Mn₃Hg₃S₄Te₂ (P3m1, #156) by r²SCAN => formation enthalpy -0.52 eV/atom